Computed values

Co3PdCu4 in P4/mmm
functional: r²SCAN
remark: the magnetic order is undecided
net spin moment: 0.70 μ_B/atom